Calculated properties

DFT-r2SCAN predicts that O/Se site exchange in monoclinic Bi₂(SeO₃)₃ (P2₁/c) (charge: 0) (remark: ends as another defect, in which an exchanged atom lies far from the site that it was given) has an E_f (close antisite pair) of 5.88 eV.